Computed values

## MgB12H9 in C2/m, No. 12, (001) surface
r2SCAN results
remark: may be polar
surface energy: 0.86 J/m²

## Ti3BO in Pnma, No. 62, (010) surface
PBEsol results
surface energy: 2.45 J/m²